First-principles data

CaBiS2Cl in C2/m / r2SCAN+rVV10 / electron band mass 0.44 m0
rhombohedral IrIn2MgO6 in R3 / r2SCAN shifted to the HSE06 gap / refractive index perpendicular to the c axis at 589 nm 1.90 / n_c(589 nm) 2.59
triclinic C12H15Br3 in P-1 / r2SCAN+rVV10 / distance between the nearest carbon and hydrogen atoms 1.08 Å / nearest-neighbour spacing d(C–C) 1.40 Å / distance between the nearest carbon and bromine atoms 2.00 Å
trigonal Ca2TeBr2 in P-3m1 / r2SCAN+rVV10 / distance between the nearest calcium and bromine atoms 2.92 Å / distance between the nearest calcium and tellurium atoms 3.15 Å
monoclinic Cr3Fr2Se6 in C2/m / r2SCAN+rVV10 / V_zz(Fr) -35.6 ×10²¹ V/m² / Fr-site field-gradient asymmetry parameter 0.00
cubic Al18Ti2Mg3 in Fd-3m / DFT-r2SCAN / N(E_F) 0.34 per eV per atom
PaOTeBr in R3m / r2SCAN+rVV10 / m_e* (∥ ab) 9.0 m0 / effective electron mass in the c direction 2.1 m0
Ho3CuGeS7 in P63 / DFT-r2SCAN / shear modulus μ 33.4 GPa / Young's modulus E 85.9 GPa / lateral contraction ratio ν 0.29 / crystallographic density D_x 5.87 g cm⁻³ / bulk modulus (K) 63.5 GPa / universal anisotropy index (5G_V/G_R + K_V/K_R − 6) 1.5